Computed values

## Si self-diffusion along the Σ9 (221)[1-10] symmetric tilt grain boundary in diamond-cubic Si, charge state 0
HSE06 results
remark: not checked against measurements; not relaxed in its magnetic state
formation energy of the Si vacancy: 3.63 eV